DFT results

The (0001) surface plane of indium selenide (In2Se) (P63/mmc) (11.3 Å slab) was studied in r²SCAN-L (remark: doubtful: so small a gap may close between the k-points), where its calculated band gap equals 0.04 eV.
Within MS-B86bl, the neutral point defect Va(Te) (site 5 of 5) in Cd2Zn4SeTe5 (P1) (24-atom cell, chemical potentials of the pure elements) (remark: doubtful: it includes the strain energy of another functional's geometry) is found to have a defect formation energy of 2.45 eV.
A thin (110)-oriented layer of Ba2ZnIn intermetallic (roughly 14 Å in thickness, outermost Ba sites occupied by Sr) was studied in HSE03, where its density of states within about 0.2 eV of the Fermi level equals 0.766 states/eV per atom.
Ni2AuCu8 intermetallic (C2/m) was studied in DFT (PBEsol), where its bulk modulus equals 180 GPa.